1. amorphous In-Ga-Zn oxide (In:Ga:Zn = 1:2:1), O atom (bonded to 2 Ga and 1 Zn; to 1 In and 2 Ga without the defect; 3.81 Å from the defect) at an O vacancy (charge +2; the missing O was bonded to 2 In and 1 Ga; nearest metals Ga at 2.0 Å, In at 2.0 Å, In at 2.9 Å, In at 3.4 Å and Ga at 3.5 Å): HSE06 on r2SCAN geometries (remark: such values missed their lab check; a learned potential made the glass; includes a lasting rearrangement of the glass) NQCC C_Q for ¹⁷O 3.77 MHz
2. pristine Au(111), ordered monolayer of the phosphonic acid C8H19O3P (R-PO(OH)2 → RPO3* + H2, R = octyl), 4.58 molecules per nm², 1 per cell: BEEF-vdW on rev-vdW-DF2 geometries (remark: not checked against measurements; without the herringbone reconstruction) ΔE_rxn per molecule (vs uncoated surface + gas, negative if favourable) 1.32 eV, work function of the bare surface 5.34 eV
3. gaseous Sn(NEtMe)⁻, triplet, anion of: (ethylmethylamido)tin: ωB97X-D3(BJ) zero-point energy E_ZP 2.951 eV
4. attack of HF in water that breaks the Ge-Ge bond of Ge(GeH3)(SiH3)(OH)-GeH3 (a model cluster for SiGe), 3 further explicit waters, etchant at 1 mol/L, direct path with no adduct: B3LYP-D4/C-PCM (remark: this method missed its lab check; ωB97M-V's barriers for Ge and SiGe are far above those from measured etch rates) Gibbs free energy increase at 25 °C between the two points that define the ωB97M-V barrier 137.6 kJ/mol
5. H_i near the amorphous SiO2/amorphous InGaZnO4 interface, model 2, 3.5 Å into the amorphous InGaZnO4 from interface 2, bonded to 1 O at charge +1, bonded to 1 Ga + 1 In at charge -1: DFT-HSE06 (remark: one site in one model; one charge is only metastable; not converged with the cell's size; its depth differs with its charge; this method missed its lab check; includes rebonding) 1D configuration coordinate offset ΔQ, charge states +1/-1 15.5 amu^½ Å
6. aqueous conversion of [Mg(NH2OH)(H2O)5]²⁺ (octahedral, singlet, ligand bound by 1 O on N, protonated at amine N) to [Mg(NH2OH)(H2O)5]²⁺ (octahedral, singlet, ligand bound by 1 amine N, protonated at O on N), ligand, in any protonation state: hydroxylamine: PBE0-D3(BJ)/SMD//B3LYP-D4 with no outer waters (remark: not checked against measurements) standard free energy change ΔG° at 25 °C -2.3 kJ/mol
7. adsorbed SiHI on Si-terminated tetragonal WSi2(112): RPBE//rev-vdW-DF2 (remark: the same calculation in rev-vdW-DF2 missed its lab check) formation energy referenced to gas-phase SiH4, HI and H2 -0.97 eV
8. F adsorbed on clean Cu(110), coverage 16.7 nm⁻², removal of one surface atom as CuF(g), 0.72 nm² cell: RPBE//r2SCAN+rVV10 (remark: not checked against measurements; a rebuilt layer, which a real surface needn't reach; an upper bound) ΔE_removal at the most favorable site found, with any ligands drawn from the surface 1.97 eV
9. 3R-MoS2 (R3m), interstitial B: DFT-HSE06 (remark: a lower state may be missing; this method missed its lab check) most positive stable charge 1 e, lowest value of q among the stable charge states -1 e
10. aqueous reaction Si(OH)3(N(CH3)2) + H3PO4 → CH3(NHCH3) + Si(OH)3(OP(O)(OH)2), undissociated molecules at 1 mol/L in pure water, no explicit solvent: LC-ωPBE-D3(BJ)/SMD//B3LYP-D4 (remark: checked against only a few measurements) Gibbs free energy of reaction at 25 °C -53.1 kJ/mol
11. gas-phase dissociative electron attachment e⁻ + Mo(NtBu)H2 → MoH2⁻ + NtBu: r2SCAN-D4//ωB97X-D3(BJ) (remark: not checked against measurements) E_th (thermochemical, 0 K) 3.34 eV
12. CH3CH(CH3)NCH2(a) → CH3CH(CH3)NCH(a) + H(a) on the Si-terminated (111) face of CoSi2: optB88-vdW//rev-vdW-DF2 (remark: the same calculation in rev-vdW-DF2 missed its lab check) activation barrier relative to the adsorbed reactant 0.70 eV, transition-state energy relative to the gas-phase reactant -0.80 eV
13. Si0.5Ge0.5(100), with OH on each dimer's Si and H on its Ge, on alternate sides of the row, reaction O-H* + SiMe3(NMe2) → O-SiMe3* + HNMe2 (first ligand exchange), 1.22 nm² cell: r2SCAN+rVV10 (remark: one random arrangement of the alloy) ZPE(TS) − ZPE(adsorbed state) 0.05 eV, ZPE correction to the apparent activation barrier, measured from the separated reactants 0.05 eV, ZPE correction to the adsorption energy of the unreacted adsorbed state 0.00 eV, change in the reaction energy on including ZPE, for separated reactants going to separated products 0.07 eV
14. yttrium–niobium neutral-atom pair in isolation, lowest electronic state found, spin-unrestricted: scalar-relativistic r2SCAN net number of unpaired spins at a separation of 0.9 Å 0.00, net number of unpaired spins at a separation of 1 Å 2, net number of unpaired spins at a separation of 1.1 Å 2, net number of unpaired spins at a separation of 1.2 Å 2, net number of unpaired spins at a separation of 2 Å 2, net number of unpaired spins at a separation of 2.2 Å 2
15. Pt(111) with a terrace O density of 0.9 per nm², etch step *Pt + *O → PtO(g) (the Pt is an adatom, and takes O from the terrace), 1.07 nm² cell: RPBE//r2SCAN+rVV10 (remark: not checked against measurements; its electronic state is in doubt; the product is barely a minimum) reaction energy to the adsorbed products, before desorption 0.43 eV
16. a-In2O3, O atom (bonded to 3 In; 3.85 Å from the defect) at an O vacancy holding one H (charge +1; as H on metal; the missing O was bonded to 3 In; nearest metals In at 1.9 Å, In at 2.0 Å, In at 2.9 Å, In at 3.6 Å and In at 3.7 Å): HSE06 on r2SCAN geometries (remark: such values missed their lab check; a learned potential made the glass) NQCC C_Q for ¹⁷O 5.24 MHz
17. the reaction MoO2Br2* → MoOBr2* + O* on Mo(110) precovered with 6.2 O per nm², 1.12 nm² cell: harmonic transition-state theory on RPBE//rev-vdW-DF2 (remark: the layer rearranges into a higher form than its reference, and a lower one may exist; it may split as it lands; may be too fast, as any rise to the separated fragments isn't counted) log10 of the forward rate coefficient in s⁻¹ at 200 °C 7.9, log10 of the forward rate coefficient in s⁻¹ at 300 °C 8.8, log10 of the forward rate coefficient in s⁻¹ at 400 °C 9.3
18. non-crystalline In–Ga–Zn oxide with [In]:[Ga]:[Zn] = 3:1:2, O atom (neighbours Ga at 1.85 Å (which has 5 O), Zn at 1.97 Å (4 O), Zn at 2.02 Å (4 O), In at 2.25 Å (4 O); 2.87 Å from the defect) at an O vacancy (charge 0; the missing O was bonded to 2 In and 1 Ga; nearest metals In at 1.5 Å, In at 1.6 Å, Ga at 2.9 Å, Ga at 3.1 Å and In at 3.4 Å), 1 eV broadening, energy scale calibrated to ZnO's measured peak: r2SCAN with half a core hole (remark: not checked against measurements; a learned potential made the glass; it may ionize in a larger cell; includes a lasting rearrangement of the glass) maximum cross-section σ_max of the 1st of 3 O K-edge absorption peaks 1.07 Mb, peak absorption cross section at the oxygen K edge (2nd peak out of 3) 0.74 Mb, photoabsorption cross-section σ at the 3rd of 3 O K-edge peaks 0.81 Mb
19. non-crystalline In–Ga–Zn oxide with [In]:[Ga]:[Zn] = 10:1:1, O atom (bonded to 3 In at 2.04 to 2.09 Å), defect-free, quenched sample 4: r2SCAN with semicore states (remark: such values missed their lab check; a learned potential made the glass; the sign means little, as η is near 1) NQCC C_Q for ¹⁷O 2.05 MHz
20. Pt(MeCp)Me3 adsorbed on Si(100)-(2×1), with one OH and one H on each dimer, and every OH on the same side of the row, coverage 0.85 per nm², intact: HSE06-D3//r2SCAN+rVV10 (remark: not checked against measurements) adsorption energy (negative if bound) -0.72 eV
21. InGaZnO4 in a low-density amorphous state at 5.53 g/cm³, Zn atom (bonded to 4 O; 3.87 Å from the defect) at an O vacancy holding one H (charge -1; as H on metal; the missing O was bonded to 2 In and 1 Ga; nearest metals In at 1.9 Å, Ga at 1.9 Å, In at 2.1 Å, Zn at 3.9 Å and Zn at 3.9 Å): DFT-r2SCAN (remark: such values missed their lab check; a learned potential made the glass; metals trap two of the electrons, and in HSE06 such forms are almost never as stable as charge +1) ⁶⁷Zn quadrupole coupling constant (C_Q) 24.1 MHz, quadrupole asymmetry parameter η 0.20
22. bare W(110) surface, Mo(CO)6 adsorbed on a full inhibitor layer of hexafluoroacetylacetone (enol) (bound by Hhfac → C5HO2F6* + ½ H2; 2.0 per nm²), 1.48 nm² cell: transition-state theory on optB88-vdW//r2SCAN+rVV10 (remark: not checked against measurements; with estimated vibrations) Arrhenius desorption activation energy of the intact molecule at 250 °C 0.83 eV, log10(k_des/s⁻¹) for molecular desorption at 150 °C 9.6, log10(k_des/s⁻¹) for molecular desorption at 250 °C 11.5, log10(k_des/s⁻¹) for molecular desorption at 350 °C 12.8
23. Ni(EtCp) adsorbed on Ni/Si-terminated NiSi(111): optB88-vdW//rev-vdW-DF2 (remark: the same calculation in rev-vdW-DF2 missed its lab check) formation energy with Ni(s), CH4(g) and H2(g) as reference states 4.93 eV
24. amorphous SiO2 film surface with an areal OH density of 4.1/nm², reaction O-H* + Hf(NMe2)4 → O-Hf(NMe2)3* + HNMe2 (Hf(NMe2)4 = tetrakis(dimethylamido)hafnium) at a full inhibitor layer of benzotriazole (bound by benzotriazole + OH* → C6H4N3* + H2O; 2.1 per nm²), 1.45 nm² cell, gas at 10 Pa: transition-state theory on HSE06-D3(BJ)//r2SCAN+rVV10 (remark: not checked against measurements; one patch of a glass that a learned potential made; the slab has a lower form; with estimated vibrations) activation energy for reaction out of the adsorbed state from the Arrhenius equation at 250 °C 0.67 eV, log k (base 10, k in s⁻¹) for the surface reaction from the adsorbed state at 250 °C 4.1, common logarithm of the rate coefficient for the reverse process (per second) at 250 °C -3.7, Arrhenius-form activation energy for release of the gaseous product from the surface at 250 °C 0.46 eV, log10 of the rate coefficient for desorption of the gaseous product in s⁻¹ at 250 °C 11.7, log10 γ (γ = reaction probability per collision) at 250 °C -7.0